r2SCAN predicts that MgCo4Si2 (P42/mnm) has a net magnetic moment of 0.79 μB per atom.

r²SCAN+rVV10 gives Mo3TeS5 (Cmc21) a formation energy of -0.86 eV per atom.